{"formula": "C2 Ge1 Hf4 P1", "sg": "P-6m2", "xc": "PET-OMat-S (machine-learned potential)", "lowest zone-centre optic mode frequency (negative when imaginary) [cm^-1]": 71.72}
{"formula": "Cl6 Cs2 Na1 Ti1", "sg": "Fm-3m", "xc": "PET-OMat-S (machine-learned potential)", "lowest zone-centre optic mode frequency (negative when imaginary) [cm^-1]": 44.08}